Formula, Space group, Method, Result
triclinic CaNb2S6, No. 2, r²SCAN, formation energy -1.30 eV per atom
Ti3As4, I-43d, r2SCAN+rVV10, net magnetic moment 0.00 μB per atom
Ba2TaO5, Pnma, r²SCAN, volume 15.6 Å³ per atom
LaSnSbO6, Pna21, r2SCAN+rVV10, formation energy -2.41 eV per atom
Fe4S3, I4/mmm, r2SCAN+rVV10, largest atomic moment 3.26 μB; magnetisation 0.00 T; size of the spin polarisation at Fermi level 0.00 %; lead of parallel spins over the best other order -85 meV per magnetic atom
cubic Ti4Nb3Sn, No. 229, r²SCAN, bulk modulus 127 GPa
palmierite-type tribarium phosphate, -, "diffusion Monte Carlo on cohesion (with LDA's fixed nodes, against r2SCAN+rVV10)", correction by diffusion Monte Carlo to the cohesive energy -0.16 eV per atom
cubic CrZn, No. 227, r²SCAN, net magnetic moment 0.00 μB per atom